Compound  Symmetry  Theory  Result
Ba2Ga2Al2Se5S3  P1  r2SCAN  mean bond length at the Se site for 2-fold coordination 2.409 angstrom
Ge4TeSeS4  No. 1  PBEsol  mean bond length at the Se site for 2-fold coordination 2.389 angstrom
Ga2SbTe3Se  No. 8  r2SCAN  mean bond length at the Se site for 2-fold coordination 2.433 angstrom; mean bond length at the Te site for 2-fold coordination 2.651 angstrom
Al2Sn2Se3S  No. 42  r2SCAN  mean bond length at the Se site for 2-fold coordination 2.414 angstrom
BaMg2SeS2  No. 71  HSE06  mean bond length at the Se site for 2-fold coordination 2.605 angstrom
Sr2Al4Te5Se3  P1  PBEsol  mean bond length at the Se site for 2-fold coordination 2.423 angstrom
Ga2SeTe2  No. 9  r2SCAN  mean bond length at the Se site for 2-fold coordination 2.354 angstrom
Ca2Ga2Al2Se3S5  No. 1  r2SCAN  mean bond length at the Se site for 2-fold coordination 2.396 angstrom
Ge3Se4O2  No. 1  HSE06  mean bond length at the Se site for 2-fold coordination 2.375 angstrom
AlPSeS2  No. 12  r2SCAN+D3(BJ)  mean bond length at the Se site for 2-fold coordination 2.407 angstrom; mean bond length at the S site for 2-fold coordination 2.254 angstrom
PdSnSeS2  No. 12  r2SCAN+rVV10  mean bond length at the Se site for 2-fold coordination 2.454 angstrom; mean bond length at the S site for 2-fold coordination 2.383 angstrom
Ag2B2Te3Se  No. 5  HSE06  mean bond length at the Se site for 2-fold coordination 2.076 angstrom; mean bond length at the Te site for 2-fold coordination 2.295 angstrom